First-principles data

CdZnGe2P4 (space group I-4) by r2SCAN+rVV10 => calculated density 4.43 g/cm^3, signed distance to the hull of all other phases (positive above) 12 meV/atom, E_coh 3.37 eV/atom